According to r²SCAN+rVV10, Br3 Cl4 Nb3 Po1 [P3m1] has a density ρ of 4.91 g/cc, a decomposition energy (negative if stable) of 34 meV per atom and an energy of cohesion of 4.22 eV per atom.
At the r²SCAN+rVV10 level, Bi2 Sb1 [Pmma] shows a density ρ of 8.86 g/cc, a decomposition energy (negative if stable) of 55 meV per atom, an energy of cohesion of 2.56 eV per atom and a N(E_F) of 0.30 per eV per atom. Measurements on Bi2 Sb1 (R-3m) find a density of 8.886 g/cm³ (287.15 K, specific gravity of Bi-Sb alloy).
According to r²SCAN+rVV10, osarsite (OsAsS) has a density ρ of 10.11 g/cc, a decomposition energy (negative if stable) of -45 meV per atom and an energy of cohesion of 5.37 eV per atom. When OsAsS (P21/c) is measured, the density is 10.07 g/cm³ (arsenopyrite type, 298 K, X-ray density).
According to DFT (r2SCAN), C1 Hf1 N2 Nb2 [P3̄m1] has a density ρ of 9.93 g/cc, a decomposition energy (negative if stable) of 62 meV per atom, an energy of cohesion of 7.32 eV per atom and a N(E_F) of 0.36 per eV per atom.
At the DFT (r2SCAN) level, Zn4Si [R-3m] shows a density ρ of 6.60 g/cc, a decomposition energy (negative if stable) of 171 meV per atom, an energy of cohesion of 1.93 eV per atom and a N(E_F) of 0.26 per eV per atom.
At the r²SCAN+D4 level, Bi2Se2Cl7 [P4/n] shows a density ρ of 4.70 g/cc and a decomposition energy (negative if stable) of -6 meV per atom.
According to r²SCAN+U, Ge1 O6 W2 [C2/c] has a density ρ of 8.02 g/cc and a decomposition energy (negative if stable) of 71 meV per atom.
At the DFT (r2SCAN) level, Ba1 O6 Sn1 Te1 [P312] shows a density ρ of 5.56 g/cc, a decomposition energy (negative if stable) of -33 meV per atom and an energy of cohesion of 4.69 eV per atom.
At the DFT (r2SCAN) level, Fe4 Ni5 Zn1 [P4/m] shows a density ρ of 8.58 g/cc, a decomposition energy (negative if stable) of 33 meV per atom, an energy of cohesion of 4.43 eV per atom and a N(E_F) of 0.50 per eV per atom.
At the r²SCAN+rVV10 level, C3 Sc4 [I4̄3d] shows a density ρ of 3.87 g/cc, a decomposition energy (negative if stable) of -57 meV per atom and an energy of cohesion of 6.37 eV per atom.
According to DFT (r2SCAN), ordered Hg₀.₅Cd₀.₅Te [I4̄2d] has a density ρ of 6.68 g/cc, a decomposition energy (negative if stable) of 5 meV per atom and an energy of cohesion of 1.90 eV per atom.
According to r²SCAN+rVV10, Ge1 Sc5 Te5 [C2/m] has a density ρ of 5.39 g/cc, a decomposition energy (negative if stable) of 17 meV per atom, an energy of cohesion of 4.78 eV per atom and a N(E_F) of 0.27 per eV per atom.
At the DFT (r2SCAN) level, NaCa2Zn4N4F [P21/m] shows a density ρ of 4.85 g/cc, a decomposition energy (negative if stable) of 42 meV per atom and an energy of cohesion of 3.50 eV per atom.
At the r²SCAN+rVV10 level, Sc4PtAu3Sn3Sb [R3m] shows a density ρ of 9.07 g/cc and an energy of cohesion of 4.92 eV per atom.
At the DFT (r2SCAN) level, Ag1 As2 Na1 Th1 [P3m1] shows a density ρ of 6.79 g/cc, a decomposition energy (negative if stable) of 44 meV per atom and an energy of cohesion of 4.00 eV per atom.
According to DFT (r2SCAN), Cs5ScWO4(BO3)2 [P21] has a density ρ of 3.78 g/cc, a decomposition energy (negative if stable) of 36 meV per atom and an energy of cohesion of 5.46 eV per atom.